Calculated properties

[DFT (PBEsol)] α-cristobalite SiO2(101) with 4.9 single silanols per nm², band of the symmetric Si-C stretch of CH3 bonded to Si (mixed with the symmetric Si-O stretch of O bonded to two Si; one mode per cell) at the reacting site before the step O-SiMe3* + WF6 → O-WF5* + SiMe3F (earlier: SiMe3(NMe2) binds at O-H and loses NMe2 as HNMe2), 1.6 nm² cell (remark: not checked against measurements; less sure, as it couples to atoms that were held): infrared intensity (per cell, field normal to the surface) = 2.7 km/mol